First-principles data

crystal & case & functional & remark & formation energy (charge -1) [eV] \\
\hline
interstitial H near the HfSiO4/Si(001) interface & 4.1 Å into the amorphous HfSiO4 from interface 2, the lower (001) face of Si against HfSiO4, bonded to 1 O at charge +1, bonded to 1 Hf + 1 Si at charge -1, Fermi level at the VBM of Si, against H2 molecules & r²SCAN & one site in one model; not checked against measurements & 1.29 \\